Simulation summary

intermetallic TiCuIn in P6_3/mmc, no. 194; DFT (r2SCAN); states at the Fermi level per eV per atom of its element (Ti 3d): 1.51; states at the Fermi level per eV per atom of its element (Cu 3d): 0.16; states at the Fermi level per eV per atom of its element (In 5s): 0.014; states at the Fermi level per eV per atom of its element (In 5p): 0.28
ordered Hf1.5Ti0.5Zn in P4/mmm, no. 123; DFT (r2SCAN); states at the Fermi level per eV per atom of its element (Hf 5d): 0.74; states at the Fermi level per eV per atom of its element (Ti 3d): 0.81; states at the Fermi level per eV per atom of its element (Zn 3d): 0.013
C20H24N2O10 in P-1, no. 2; r²SCAN+rVV10; electron mass (at 20° from [110]): 1.1 m_e; electron mass (at 2° from [1−10]): 2.7 m_e
cubic double perovskite barium magnesium tungstate; DFT (r2SCAN); distance to the next valence band: 0.00 eV
AlVF6 (aluminum vanadium fluoride) in R-3, no. 148; hybrid DFT (HSE06); sizes of the largest moments within atomic spheres (V): 1.56 μB
Ca2MgAl2Si3O12 in P-1, no. 2; DFT (r2SCAN); elastic constant (C45): -12.8 GPa; elastic constant (C46): -3.1 GPa; elastic constant (C56): -1.1 GPa
C6H15NO4 in P-3; r²SCAN+rVV10; electron density of states mass: 1.6 m_e; effective density of conduction states at 300 K: 5e+19 per cm³; distance to the next conduction band: 0.14 eV; hole mass: 8.8 m_e; hole density of states mass: 12 m_e; effective density of valence states at 300 K: 1.1e+21 per cm³
Sr2Pd6SiP in R-3m; DFT (r2SCAN); mean Bader charge (Sr): 1.45 e; mean Bader charge (Pd): -0.55 e; mean Bader charge (Si): 0.68 e; mean Bader charge (P): -0.27 e
KInGe2O6 in C2/c, no. 15; r²SCAN shifted to the HSE06 gap; refractive index at long wavelengths: 1.76; electronic permittivity: 3.11; refractive index at 589 nm: 1.79; birefringence at long wavelengths: 0.023; birefringence at 589 nm: 0.024; Abbe number: 42
Sr2Rh3Ga5 in Ibam; DFT (r2SCAN); nearest neighbours (Rh–Ga): 2.50 Å; nearest neighbours (Sr–Ga): 3.13 Å
Ag2PbPuCl8 (silver lead plutonium chloride) in P-1, no. 2; r²SCAN+U; volume: 28 Å³/atom
Cs3In2Br9 (cesium indium bromide) in P6_3/mmc, no. 194; r²SCAN+rVV10; hole mass (in the ab plane): 2.1 m_e; hole mass (along c): 7.5 m_e